Calculated properties

NiRh2Mg [I-4m2]
functional: vdW-DF
density of states within about 0.2 eV of the Fermi energy: 1.133 states/eV per atom
avg. Fermi velocity vF: 1.972 10⁵ m/s

Ag4Au3, (001)-oriented slab, thickness: approx. 12 Å
functional: DFT-PBEsol
remark: doubtful
density of states within about 0.2 eV of the Fermi energy: 0.254 states/eV per atom

(100) Rh2PrSi2 surface [I4/mmm], slab thickness = 4.0 Å
functional: vdW-DF2
density of states within about 0.2 eV of the Fermi energy: 1.612 states/eV per atom
degree of spin polarisation around EF: 69.37 %
maximum atom-resolved spin moment: 2.158 Bohr magnetons

(0001) In3Ti3Sc surface [P63/m], slab thickness = 9.4 Å
functional: HISS
density of states within about 0.2 eV of the Fermi energy: 0.471 states/eV per atom

V2Ti, (110)-oriented slab, t ≈ 9 Å, outermost Ti atoms replaced with Sc
functional: DFT-PBEsol
density of states within about 0.2 eV of the Fermi energy: 1.581 states/eV per atom

(11-20) InZn2Sb2 surface [P-3m1], slab thickness = 8.6 Å
functional: DFT-r2SCAN
density of states within about 0.2 eV of the Fermi energy: 0.348 states/eV per atom

Pd2Nb, (110)-oriented slab, t ≈ 9 Å, outermost Nb atoms replaced with Ta
functional: DFT (LDA)
density of states within about 0.2 eV of the Fermi energy: 0.781 states/eV per atom

NbScGe, (001)-oriented slab, approximately 7 Å thick, indexed in the ordered unit cell, with As on the outermost Sc sites
functional: DFT-PBEsol
density of states within about 0.2 eV of the Fermi energy: 0.324 states/eV per atom

Fe4NbB2, (100)-oriented slab, approximately 8 Å thick, indexed in the ordered unit cell, with Co on the outermost Fe sites
functional: DFT-HSE06
density of states within about 0.2 eV of the Fermi energy: 0.328 states/eV per atom
degree of spin polarisation around EF: 0.04 %
maximum atom-resolved spin moment: 2.776 Bohr magnetons

AlIn8 [I4/mmm]
functional: DFT (LDA)
remark: doubtful
density of states within about 0.2 eV of the Fermi energy: 0.433 states/eV per atom

(110) TaHfVC3 surface [I4mm], slab thickness = 4.4 Å
functional: HSE03
density of states within about 0.2 eV of the Fermi energy: 0.350 states/eV per atom

ZrCaP2 [R3m]
functional: DFT-r2SCAN
density of states within about 0.2 eV of the Fermi energy: 0.149 states/eV per atom

ScZr3Cu4 [P4/mmm], (110) surface, 4.5 Å film
functional: optB88-vdW
density of states within about 0.2 eV of the Fermi energy: 1.226 states/eV per atom

AgPdZrMg [F-43m]
functional: DFT (LDA)
density of states within about 0.2 eV of the Fermi energy: 0.798 states/eV per atom
avg. Fermi velocity vF: 3.952 10⁵ m/s

(0001) Sn2Pd4Mg surface [R-3m], slab thickness = 7.2 Å
functional: HISS
density of states within about 0.2 eV of the Fermi energy: 0.363 states/eV per atom

(100) AuCo2Zr2 surface [P4/mbm], slab thickness = 3.4 Å
functional: PBEsol+SOC
density of states within about 0.2 eV of the Fermi energy: 1.083 states/eV per atom
maximum atom-resolved spin moment: 0.725 Bohr magnetons
magnitude of the largest atomic orbital magnetic moment: 0.057 Bohr magnetons

Ag2YbSi2 [I4/mmm]
functional: DFT-r2SCAN
remark: doubtful
density of states within about 0.2 eV of the Fermi energy: 1.180 states/eV per atom

RhYPO [P4/nmm]
functional: MS-B86bl
density of states within about 0.2 eV of the Fermi energy: 0.467 states/eV per atom

(001) GaY2Te surface [Cmcm], slab thickness = 10.3 Å
functional: r²SCAN+SOC
density of states within about 0.2 eV of the Fermi energy: 0.678 states/eV per atom

Ag3SF2 [Immm]
functional: MS-B86bl
density of states within about 0.2 eV of the Fermi energy: 0.295 states/eV per atom

(010) Pd2CoHf6 surface [Amm2], slab thickness = 13.7 Å
functional: BEEF-vdW
density of states within about 0.2 eV of the Fermi energy: 0.967 states/eV per atom

SbSe [C2/m]
functional: HSE06+D3(BJ)
density of states within about 0.2 eV of the Fermi energy: 0.035 states/eV per atom

(10-11) corundum-type divanadium trioxide surface [R-3c], slab thickness = 7.9 Å
functional: DFT-r2SCAN
remark: doubtful
density of states within about 0.2 eV of the Fermi energy: 0.432 states/eV per atom
degree of spin polarisation around EF: 51.83 %
maximum atom-resolved spin moment: 1.736 Bohr magnetons

MgLaPt4Al2 [R-3m], (11-20) surface, 4.3 Å film
functional: DFT-r2SCAN
remark: doubtful
density of states within about 0.2 eV of the Fermi energy: 0.445 states/eV per atom

HfZr4C5 [I4/mmm]
functional: HISS
density of states within about 0.2 eV of the Fermi energy: 0.078 states/eV per atom

(010) Mo2Si3C5 surface [Imm2], slab thickness = 22.9 Å
functional: r²SCAN+SOC
density of states within about 0.2 eV of the Fermi energy: 0.443 states/eV per atom

(10-10) FeTaGe surface [P-62m], slab thickness = 21.4 Å
functional: DFT-HSE06
density of states within about 0.2 eV of the Fermi energy: 0.351 states/eV per atom
degree of spin polarisation around EF: 6.17 %
maximum atom-resolved spin moment: 3.056 Bohr magnetons

CrPd4 [I4/m]
functional: DFT-PBEsol
remark: not the ground state
density of states within about 0.2 eV of the Fermi energy: 1.290 states/eV per atom
degree of spin polarisation around EF: 57.96 %
maximum atom-resolved spin moment: 2.873 Bohr magnetons

Nb5GaSn2 [C2/c], (001) surface, 11.5 Å film
functional: rev-vdW-DF2
density of states within about 0.2 eV of the Fermi energy: 0.749 states/eV per atom

Mn4GaAl, (100) film, about 8 Å thick ({110} on the underlying tetragonal axes), with Cd for the outermost Al
functional: DFT-PBEsol
remark: doubtful
density of states within about 0.2 eV of the Fermi energy: 0.756 states/eV per atom
maximum atom-resolved spin moment: 1.592 Bohr magnetons

HfRhPdSn [F-43m]
functional: v2-sregTM
density of states within about 0.2 eV of the Fermi energy: 0.575 states/eV per atom
avg. Fermi velocity vF: 3.849 10⁵ m/s

(101) Pt4RhTa5 surface [P4/mmm], slab thickness = 5.5 Å
functional: DFT-r2SCAN
density of states within about 0.2 eV of the Fermi energy: 0.721 states/eV per atom